With DFT-HSE06, we obtain for NaLuSe2(11-20) (R-3m, rhombohedral) (10.0 Å film) a theoretical smallest direct gap of 2.614 eV. Calculations on a film, in (100) orientation, of AgNiO2 (about 10 Å thick (on the ordered crystal's own axes)) with HISS yield a net moment of 0.2 μB/atom. Calculations on K5AuCl4 (C2/m, monoclinic) with DFT-PBEsol yield an energy of formation of -1.6 eV/atom. Calculations on substitutional silicon on the germanium site in Fe2Co5Ge (Pbam, orthorhombic) (1 in 4) with DFT-r2SCAN yield a substitution energy of -0.9 eV. Calculations on an ultrathin sheet of AlTe (C2/m, monoclinic) (2 layers) with HSE06@PBE yield an electron affinity of 3.0 eV. With DFT-PBEsol, we obtain for neutral antisite yttrium on the rhodium sublattice (site 2 of 3) in Y4Rh3Bi8 (P-4m2, tetragonal) (30-atom cell, from the pure elements) a defect formation energy of 0.8 eV. Calculations on Ti2GeO6 (P42/mnm) with TASK yield a hole mass (harmonic mean over directions) of 1.809 m_e. Calculations on the (11-20) surface of KVSe2 (P63/mmc) (5.2 Å film) with WC (remark: doubtful: it includes the strain energy of another functional's geometry) yield a surface energy of 0.5 J/m2. With DFT-r2SCAN, we obtain for ScTi7Ni4 (Imma, orthorhombic) (middle pair) a density of states within about 0.4 eV of the Fermi level of 1.075 states/eV per atom and an interaction energy of the pair (negative for attraction) of 0.053 eV. Calculations on TiPtGe2 (Pmc21, orthorhombic) with PET-OMat-S (machine-learned potential) yield a bulk modulus of 123 GPa. Calculations on a neutral Sn vacancy in Au2SnSb2 (R-3m) (35-atom cell) with DFT-HSE06 yield a density of states within about 0.4 eV of the Fermi level of 0.401 states/eV per atom. With DFT-r2SCAN, we obtain for Zr3TaN4 (R-3m, rhombohedral) a density of states within about 0.4 eV of the Fermi level of 0.341 states/eV per atom.